First-principles data

| Crystal | Symmetry | Functional | Result |
|---|---|---|---|
| BiCu3Mn4O12 | Im-3 | r²SCAN+U | energy of formation -1.50 eV/atom |
| tetragonal Zr$_2$Ir$_5$AlB$_2$ (zirconium iridium aluminum boride) | P4/mbm | r²SCAN | wavelength (dip in reflectance) 620 nm; reflectance (dip in reflectance) 46 % |
| tetragonal intermetallic V$_2$Mn$_3$Al | P4/mmm | r²SCAN | volume 13.8 Å³/atom |
| monoclinic Li$_3$PmSm$_2$Te$_6$ (lithium promethium samarium telluride) | C2/m | r²SCAN+rVV10 | volume 29.5 Å³/atom |
| rhombohedral IrNa$_2$TeO$_6$ | R3 | r²SCAN | mean electron mass 11.00 m_e |
| orthorhombic Sb$_3$AsS$_6$ | Cmc2$_1$ | r²SCAN + SOC | valence spin splitting 0.00 meV; conduction spin splitting 56 meV; conduction spin splitting coefficient α 0.25 eV Å |
| tetragonal intermetallic Sc$_2$TaPd$_9$ | P4/mmm | r²SCAN | volume 15.5 Å³/atom |
| Ba2CoF6 | P-1 | r²SCAN+U | electron density of states mass 36 m_e; effective density of conduction states at 300 K 5.4e+21 per cm³; distance to the next conduction band of its spin 0.95 eV; distance to the conduction bottom of the other spin 0.00 eV; hole density of states mass 19 m_e; effective density of valence states at 300 K 2.2e+21 per cm³ |
| hexagonal intermetallic Mg$_3$NiPd$_2$In$_3$ | P$\bar{6}$2m | r²SCAN | states at the Fermi level 0.35 per eV per atom |
| tetragonal intermetallic ZrMnNi$_6$ | P4/mmm | r²SCAN | mean Bader basin volume (Zr) 11.9 Å³; mean Bader basin volume (Mn) 10.3 Å³; mean Bader basin volume (Ni) 12.4 Å³ |
| ErRuSi | Pnma | r²SCAN | interband ε2 (3 eV) 15; interband ε2 (5 eV) 8.1 |
| orthorhombic CsBiCdTe$_3$ (cesium bismuth cadmium telluride) | Cmcm | r²SCAN+rVV10 | energy of formation -0.69 eV/atom |